DFT results

K6O2Te in P-31m, #162 by HSE06 (remark: without LO-TO splitting) → highest phonon wavenumber at q = 0 (without LO–TO splitting) 304 cm^-1
SiO2 in I41/amd by PBEsol → Hill shear modulus 155.8 GPa, Young's modulus (Voigt–Reuss–Hill average) 383.2 GPa, C11 497.3 GPa, C12 114.2 GPa, C13 142.7 GPa [experimental value: SiO2 (amorphous, fused silica): shear modulus = 31.2 GPa (listed as c44 of the isotropic solid); SiO2 (quartz, P3121): Young's modulus = 76 GPa (single crystal, whisker, along whisker axis)]